Computed values

Crystal  Space group  Theory  Result
NaLi2Ga  Fm-3m  DFT (r2SCAN)  crystal density 2.32 g cm⁻³; formation energy with respect to competing phases 140 meV per atom; cohesion energy 1.87 eV per atom; D(EF) 0.46 per eV per atom
KNbO2  P63/mmc  DFT (r2SCAN)  crystal density 5.39 g cm⁻³; formation energy with respect to competing phases 20 meV per atom; cohesion energy 5.57 eV per atom
Na2NiO4Sn  C2/m  r²SCAN+U  crystal density 5.32 g cm⁻³; formation energy with respect to competing phases 4 meV per atom
AlSiCN  Pmn21  DFT (r2SCAN)  crystal density 3.24 g cm⁻³; formation energy with respect to competing phases 53 meV per atom; cohesion energy 6.08 eV per atom
MgTe2Zr  P63/mmc  r²SCAN+rVV10  crystal density 6.20 g cm⁻³; formation energy with respect to competing phases 163 meV per atom; cohesion energy 4.09 eV per atom; D(EF) 0.08 per eV per atom
AlGa12InN14  Pmc21  DFT (r2SCAN)  crystal density 6.03 g cm⁻³; formation energy with respect to competing phases 11 meV per atom; cohesion energy 4.50 eV per atom
InS2Sc  R-3m  DFT (r2SCAN)  crystal density 4.10 g cm⁻³; formation energy with respect to competing phases 49 meV per atom; cohesion energy 4.57 eV per atom
AgCu2O12Sr2V3  C2/c  r²SCAN+U  crystal density 4.90 g cm⁻³; formation energy with respect to competing phases 31 meV per atom
BiCu2Ga4  I4/mmm  DFT-PBEsol  crystal density 8.06 g cm⁻³; formation energy with respect to competing phases 69 meV per atom; D(EF) 0.31 per eV per atom
F5KNi  P212121  DFT (r2SCAN)  crystal density 3.39 g cm⁻³; formation energy with respect to competing phases 5 meV per atom; cohesion energy 3.57 eV per atom
Ba16Ga8Nb7O48Ta  Fm-3m  DFT (r2SCAN)  crystal density 6.89 g cm⁻³; formation energy with respect to competing phases 0 meV per atom; cohesion energy 6.01 eV per atom
AlGa4  I4/m  DFT-PBEsol  crystal density 5.86 g cm⁻³; formation energy with respect to competing phases 29 meV per atom; D(EF) 0.39 per eV per atom
Ga5P3Se3  Pc  r²SCAN+rVV10  crystal density 4.64 g cm⁻³; formation energy with respect to competing phases 3 meV per atom; cohesion energy 3.68 eV per atom
CoNb2O8Sn  C2/m  r²SCAN+U  crystal density 5.83 g cm⁻³; formation energy with respect to competing phases 36 meV per atom
C3Ca2  I-43d  DFT (r2SCAN)  crystal density 2.55 g cm⁻³; formation energy with respect to competing phases 146 meV per atom; cohesion energy 5.54 eV per atom; D(EF) 0.28 per eV per atom
N4ScTi4  I4/m  DFT-PBEsol  crystal density 5.04 g cm⁻³; formation energy with respect to competing phases 22 meV per atom; D(EF) 0.35 per eV per atom
Ga2O5Sr2  Ima2  DFT (r2SCAN)  crystal density 5.49 g cm⁻³; formation energy with respect to competing phases 25 meV per atom; cohesion energy 5.18 eV per atom
CaMn2O8Sr3  P4mm  r²SCAN+U  crystal density 5.13 g cm⁻³; formation energy with respect to competing phases 14 meV per atom
Be5Se4S  I-4  r²SCAN+rVV10  crystal density 3.96 g cm⁻³; formation energy with respect to competing phases 6 meV per atom; cohesion energy 4.33 eV per atom
CoFeLi2O4  R-3m  r²SCAN+U  crystal density 4.69 g cm⁻³; formation energy with respect to competing phases 29 meV per atom
GdH2O2Y  P4/nmm  DFT (r2SCAN)  crystal density 6.05 g cm⁻³; formation energy with respect to competing phases 12 meV per atom; cohesion energy 5.53 eV per atom
TiNb5Sn2  P-4m2  DFT (r2SCAN)  crystal density 8.39 g cm⁻³; cohesion energy 5.66 eV per atom; D(EF) 1.308 per eV per atom
Nd3SrTe4  P63mc  DFT (r2SCAN)  crystal density 6.40 g cm⁻³; formation energy with respect to competing phases 13 meV per atom; D(EF) 0.55 per eV per atom
ClHfK2Te2  P63/mmc  r²SCAN+rVV10  crystal density 5.09 g cm⁻³; formation energy with respect to competing phases 50 meV per atom; cohesion energy 3.91 eV per atom; D(EF) 0.21 per eV per atom
Ge3S2Te4  Fdd2  DFT (r2SCAN)  crystal density 3.80 g cm⁻³; formation energy with respect to competing phases 30 meV per atom; cohesion energy 3.08 eV per atom
Bi2InSn  P-4m2  optB88-vdW  crystal density 8.54 g cm⁻³; formation energy with respect to competing phases 25 meV per atom; D(EF) 0.40 per eV per atom
Mn5Fe2H13  R3m  DFT (r2SCAN)  crystal density 4.48 g cm⁻³; formation energy with respect to competing phases 56 meV per atom; cohesion energy 2.84 eV per atom; D(EF) 0.13 per eV per atom
As2Ba2Zn  Ibam  DFT (r2SCAN)  crystal density 5.29 g cm⁻³; formation energy with respect to competing phases -64 meV per atom; cohesion energy 3.42 eV per atom
O5VW  P4/nmm  r²SCAN+U  crystal density 5.76 g cm⁻³; D(EF) 0.325 per eV per atom
B4Mg3O  P-3m1  DFT (r2SCAN)  crystal density 2.89 g cm⁻³; formation energy with respect to competing phases 22 meV per atom; cohesion energy 4.95 eV per atom; D(EF) 0.19 per eV per atom
Au2BaSiTe4  I222  r²SCAN+rVV10  crystal density 6.84 g cm⁻³; formation energy with respect to competing phases 39 meV per atom; cohesion energy 3.67 eV per atom
La2Sn3Zn6  P-62m  DFT (r2SCAN)  crystal density 7.06 g cm⁻³; cohesion energy 2.82 eV per atom; D(EF) 0.168 per eV per atom